DFT results

crystal  system  functional  remark  ⟨τ_ph-def⁻¹⟩ at 2 THz [ns⁻¹]  ⟨τ_ph-def⁻¹⟩ at 3 THz [ns⁻¹]  ⟨τ_ph-def⁻¹⟩ at 4 THz [ns⁻¹]  ⟨τ_ph-def⁻¹⟩ at 6 THz [ns⁻¹]  ⟨τ_ph-def⁻¹⟩ at 8 THz [ns⁻¹]  ⟨τ_ph-def⁻¹⟩ at 12 THz [ns⁻¹]
4H-SiC  Se_C, 4H polytype, C(h) site, q = +2, no phonon-carrier scattering, defect concentration 1×10²⁰ cm⁻³  PBEsol (partly with r2SCAN force constants) + T-matrix and Boltzmann transport  the same calculation in r2SCAN missed its lab check on dopants that give free carriers; the defect's scattering is probably a little low  0.71  5.9  56  160  98  110